{"compound": "gas-phase dissociative electron attachment e⁻ + Cu(acac)(py) → Cu(py)⁻ (as loosely held pieces) + acac", "system": "acac: acetylacetonato, py: pyridine", "method": "ωB97M-V//ωB97X-D3(BJ)", "remark": "not checked against measurements", "thermochemical threshold at 0 K [eV]": 3.28}
{"compound": "gas-phase dissociative ionization e⁻ + Ti(NH2)2(NMe2) → Ti(NH2)2 + NMe2⁺ (rearranged) + 2 e⁻", "method": "PBE0-D3(BJ)//ωB97X-D3(BJ)", "remark": "not checked against measurements", "thermochemical threshold at 0 K [eV]": 9.38}
{"compound": "the gas-phase dissociative ionization e⁻ + La(NMe2)2(OH) → La(NMe2)2 + OH⁺ + 2 e⁻", "method": "B2GP-PLYP-D3(BJ)//ωB97X-D3(BJ)", "remark": "not checked against measurements", "thermochemical threshold at 0 K [eV]": 18.07}
{"compound": "gas-phase ion-pair formation e⁻ + InCl2(NMe3) → InCl(NMe3)⁺ + Cl⁻ + e⁻", "method": "CCSD(T)//ωB97X-D3(BJ)", "remark": "not checked against measurements", "thermochemical threshold at 0 K [eV]": 6.66}
{"compound": "gas-phase dissociative electron attachment e⁻ + Ir(allyl)(CO)2 → Ir(allyl)(CO)⁻ + CO", "method": "CCSD(T)//ωB97X-D3(BJ)", "remark": "not checked against measurements", "thermochemical threshold at 0 K [eV]": 1.18}
{"compound": "the gas-phase dissociative ionization e⁻ + SiCpF3 → SiF3 + Cp⁺ + 2 e⁻", "method": "CCSD(T)//ωB97X-D3(BJ)", "remark": "not checked against measurements", "thermochemical threshold at 0 K [eV]": 11.95}
{"compound": "gas-phase electron-impact dissociative ionization e + MoCl5(NiPr2) → MoCl4(NiPr2)⁺ + Cl + 2e", "method": "ωB97M-V//ωB97X-D3(BJ)", "remark": "not checked against measurements; spin-contaminated", "thermochemical threshold at 0 K [eV]": 9.22}
{"compound": "gas-phase dissociative ionization e⁻ + ScCl2(OtBu) → ScCl2⁺ + OtBu + 2 e⁻", "method": "r2SCAN-D4//ωB97X-D3(BJ)", "remark": "not checked against measurements", "thermochemical threshold at 0 K [eV]": 12.06}
{"compound": "the gas-phase dissociative ionization e⁻ + RhCp(vtms)(CO) → Rh(vtms)(CO) + Cp⁺ + 2 e⁻", "system": "vtms: vinyltrimethylsilane", "method": "B2GP-PLYP-D3(BJ)//ωB97X-D3(BJ)", "remark": "not checked against measurements", "thermochemical threshold at 0 K [eV]": 12.08}
{"compound": "gas-phase ion-pair formation e⁻ + MgCpCl → MgCl⁺ + Cp⁻ + e⁻", "method": "B2GP-PLYP-D3(BJ)//ωB97X-D3(BJ)", "remark": "not checked against measurements", "thermochemical threshold at 0 K [eV]": 9.51}
{"compound": "gas-phase dissociative ionization e⁻ + MgPhCl → MgCl + Ph⁺ + 2 e⁻", "method": "r2SCAN-D4//ωB97X-D3(BJ)", "remark": "not checked against measurements", "thermochemical threshold at 0 K [eV]": 11.01}
{"compound": "gas-phase ion-pair formation e⁻ + ZrPh(OMe)3 → ZrPh(OMe)2⁺ (rearranged) + OCH3⁻ + e⁻", "method": "B2GP-PLYP-D3(BJ)//ωB97X-D3(BJ)", "remark": "not checked against measurements", "thermochemical threshold at 0 K [eV]": 9.19}